Calculated properties

r²SCAN predicts that PtIn2 (Fm-3m) (+1.2% biaxial strain in the (111) plane) has a lattice constant a of 6.427 Å, a density of 10.63 g/cm³, a mean distance to the nearest neighbour of 2.762 Å, a shortest distance from Pt to its first shell of neighbours of 2.762 Å, a longest distance from Pt to its first shell of neighbours of 2.790 Å and a strain normal to the (111) plane of -1.421 %. In experiments on unstrained PtIn2 (damiaoite, Fm-3m), the density is 10.94 g/cm³. In experiments on unstrained PtIn2 (fluorite, Fm-3m), a = 6.353 Å.
r²SCAN gives Au4Ta (I4/mmm) a lattice constant a of 2.936 Å, a lattice constant c of 20.27 Å, a density of 18.41 g/cm³, a mean distance to the nearest neighbour of 2.879 Å and a mean distance from Ta to its 12 nearest neighbours of 2.880 Å.
r²SCAN gives Re3Si4 (I4/mmm) (at 4 GPa) a lattice constant a of 3.042 Å, a lattice constant c of 19.38 Å, a density of 12.43 g/cm³, a mean distance to the nearest neighbour of 2.510 Å, a shortest distance from Si to its first shell of neighbours of 2.464 Å and a longest distance from Si to its first shell of neighbours of 3.042 Å.
r²SCAN gives AsGa3P2 (P3m1) (-3% biaxial strain in the (0001) plane) a lattice constant a of 3.787 Å, a lattice constant c of 9.691 Å, a density of 4.774 g/cm³, a mean distance to the nearest neighbour of 2.342 Å, a shortest distance from As to its first shell of neighbours of 2.373 Å and a longest distance from As to its first shell of neighbours of 2.440 Å.